BiInPd2Ti2 (space group I-42d), (110) face, 6.6 Å film by PBEsol -> E_vac − EF 4.2 eV
Y3PtPd2In3 (space group P-62m), (10-10) surface, 13.1 Å film by GAM -> E_vac − EF 3.3 eV
AgPd6Fe2, (001) surface slab, about 8 Å thick (on the ordered crystal's own axes), with Mn for the outermost Fe by HSE06 -> E_vac − EF 3.9 eV
Cu2AgCo3 (space group P3m1), (11-20) face, 6.4 Å film by HSE06 (remark: doubtful: the run may have ended in a false, metastable or unconverged electronic or spin state) -> E_vac − EF 4.1 eV